DFT results

non-polar orthorhombic (Pbcn) HfO2 with La on 12.5% of the cation sites and compensating vacancies on 3.12% of the O sites, with the dopants clustered on neighbouring sites, Hf28La4O62 cell at its equilibrium lattice parameters; r²SCAN (remark: not checked against measurements); shortest axis of the pseudocubic unit cell 5.002 angstrom; intermediate axis length of the pseudocubic unit cell 5.259 angstrom; longest edge of the pseudocubic cell 5.705 angstrom